tetragonal Ta2RhAuCo2Cd2 (P-4m2, tetragonal), (1+1) SL; PBEsol; formation enthalpy -0.02 eV/atom
tetragonal Ta4FeP (P4/mcc, tetragonal); LDA (remark: doubtful: it includes the strain energy of another functional's geometry); formation enthalpy -0.47 eV/atom
tetragonal MgTaAu2 (P4/mmm, tetragonal); WC (remark: doubtful: it includes the strain energy of another functional's geometry); formation enthalpy -0.31 eV/atom
orthorhombic ordered Ba0.5Ca0.5Ag2 (Pmma, orthorhombic), (2+2) SL; r2SCAN; formation enthalpy -0.24 eV/atom
trigonal Hf3Zr3GeBi2 (P3, trigonal), (2+2) SL; r2SCAN; formation enthalpy -0.37 eV/atom
orthorhombic Mn2Cu5Ni5 (Pmm2, orthorhombic), (1+1) SL; PBEsol (remark: not the ground state); formation enthalpy 0.07 eV/atom
A15 Nb3Ge; LAK (remark: doubtful: it includes the strain energy of another functional's geometry); formation enthalpy -0.28 eV/atom
rhombohedral Pt2Cu3Ag3 (R-3m, rhombohedral), (1+1) SL; PBEsol; formation enthalpy 0.04 eV/atom
orthorhombic ZrTiTaVN2 (Pmm2, orthorhombic), (1+1) SL; LAK (remark: doubtful: it includes the strain energy of another functional's geometry); formation enthalpy -1.18 eV/atom
orthorhombic Ta4ReWMnCr (Pmm2, orthorhombic), (1+1) SL; LDA (remark: doubtful: it includes the strain energy of another functional's geometry); formation enthalpy -0.16 eV/atom
trigonal Bi2O3 (P-3m1, trigonal); r2SCAN; formation enthalpy -1.22 eV/atom [experiment: Bi2O3 (α, P21/c): formation enthalpy -1.184 eV/atom (298 K)]
tetragonal CoAlSi (P4/nmm, tetragonal); SOGGA11; formation enthalpy -0.47 eV/atom
orthorhombic Lu2MnNi2 (Immm, orthorhombic); r2SCAN; formation enthalpy -0.39 eV/atom
trigonal ordered Hf0.5Ti0.5Br1.5Cl1.5 (P31m, trigonal), (3+3) SL; r²SCAN+D3(BJ); formation enthalpy -1.86 eV/atom
VPd2 (Immm); rMS-RPBEl; formation enthalpy -0.34 eV/atom
rhombohedral Sc4Os3Ru3Co2 (R-3m, rhombohedral), (1+1) SL; LDA (remark: doubtful: it includes the strain energy of another functional's geometry); formation enthalpy -0.36 eV/atom